Simulation summary

- the reaction Al(hfac)Cl* → Al(hfac)* + Cl* on Al-terminated θ-CuAl2(001), hfac: hexafluoroacetylacetonate: rev-vdW-DF2 (remark: this method missed its lab check) reaction barrier measured from the adsorbed reactant 0.80 eV
- dissociation of adsorbed CH3NCH into adsorbed CH3NC and H on Rh(111): rev-vdW-DF2 (remark: this method missed its lab check) reaction barrier measured from the adsorbed reactant 0.77 eV
- decomposition of SiI3CH3* into CH3* + SiI3* on the Si-terminated (021) facet of TiSi2 in the C49 structure (cell axes a < c < b): r²SCAN+rVV10//rev-vdW-DF2 (remark: the same calculation in rev-vdW-DF2 missed its lab check; a lower path, on which other bonds change too, may exist; only an estimate, as no saddle converged) reaction barrier measured from the adsorbed reactant 0.65 eV, saddle-point energy with respect to the gaseous reactant 0.13 eV
- Mo(OH)* → MoO* + H* on the Si-terminated (10-11) surface of hexagonal MoSi2: r²SCAN+rVV10//rev-vdW-DF2 (remark: the same calculation in rev-vdW-DF2 missed its lab check) reaction barrier measured from the adsorbed reactant 1.01 eV